formula	system	functional	remark	result
bare AlN(10-10)	C atom (in C3H8N; bonded to 3 H and N) of reacted Hf(NEtMe)4 (split into C9H24HfN3 (on Al and N) and C3H8N (on Al)), coverage 0.59 per nm²	r2SCAN ΔSCF on r2SCAN+rVV10 geometries	its lab check passed, but had no case like this; other products may be lower	core-level C 1s binding energy (from the vacuum level of the adsorbate-free surface, calibrated to one measured line) 290.32 eV
the aqueous oxidation of the Si-Si bond of SiH2(OH)-SiH3 (a cluster model of silicon) by peracetic acid with HF	3 further explicit waters, etchant at 1 mol/L, its parts already together, multistep oxidation	LC-ωPBE-D3(BJ)/SMD//B3LYP-D4	this method missed its lab check; the change with temperature is unreliable	log10 of the Eyring rate per bond in s⁻¹ (80 °C, 1 mol/L of preassociated etchant) -3.4
amorphous In-Ga-Zn oxide (In:Ga:Zn = 1:1:4)	O atom (bonded to 1 Ga and 3 Zn; 2.41 Å from the defect) at an O vacancy (charge 0; the missing O was bonded to 2 In and 2 Zn; nearest metals In at 1.5 Å, Zn at 1.8 Å, Zn at 2.2 Å, Ga at 3.0 Å and In at 3.1 Å)	r²SCAN	such values missed their lab check; a learned potential made the glass	quadrupole coupling C_Q of ¹⁷O 3.64 MHz; field-gradient asymmetry η 0.58
Ga-Zn-O in the amorphous phase (Ga:Zn at. ratio 1:5)	O atom (bonded to 1 Ga and 3 Zn; 3.53 Å from the defect) at interstitial H (charge +1; as a hydroxyl; nearest metals Zn at 2.3 Å, Zn at 2.3 Å, Zn at 2.5 Å, Zn at 2.6 Å and Zn at 2.6 Å)	HSE06 on r2SCAN geometries	such values missed their lab check; a learned potential made the glass	quadrupole coupling C_Q of ¹⁷O 3.52 MHz
amorphous Ga-Zn oxide (Ga:Zn = 2:1)	16 O atoms (those within 4 Å of the defect) at an O vacancy holding two H (charge 0; as two H on metals; the missing O was bonded to 2 Ga and 1 Zn; nearest metals Ga at 1.7 Å, Zn at 1.8 Å, Ga at 2.1 Å, Ga at 3.0 Å and Ga at 3.3 Å)	r²SCAN	not checked against measurements; a learned potential made the glass	mean initial-state O 1s binding-energy shift (relative to the same atoms without the defect) -0.10 eV
outward F diffusion at Al-terminated θ-CuAl₂(001)	θ_F = 1.4 nm⁻², IS: lowest subsurface minimum at depth ≤ 2.15 Å, FS: lowest on-surface minimum	r2SCAN+rVV10 on rescaled rev-vdW-DF2 geometries	not checked against measurements	overall barrier (without zero-point energy) 0.88 eV
hafnon (HfSiO₄)	Al_Si-Si_Hf complex, charge -2, spin 1/2, about C1 symmetry, nucleus: O with 2 Si at 1.65 to 1.77 Å and 1 Hf at 2.25 Å, 1.77 Å from the atom with the most spin	HSE06	-	isotropic ¹⁷O hyperfine coupling a -17.3 MHz; axial ¹⁷O hyperfine coupling b (A∥ = a + 2b) -5.87 MHz; quadrupole coupling eQVzz/h of ¹⁷O 4.09 MHz; field-gradient asymmetry η 0.49; net spin on the atom (in its Voronoi cell) 0.031 electrons; net s spin on the atom (in its PAW sphere) 0.002 electrons
cassiterite (SnO₂)	Liᵢ, direction-averaged, q = +1, n_def = 1e20 cm⁻³, carrier-phonon scattering not included	PBEsol (partly with r2SCAN force constants) + T-matrix and Boltzmann transport	the same calculation in r2SCAN missed its lab check on dopants that give free carriers; the defect's scattering is probably a little low	lattice thermal conductivity at 200 K 51.0 W/(m K); lattice thermal conductivity at 400 K 24.1 W/(m K); lattice thermal conductivity at 600 K 15.6 W/(m K)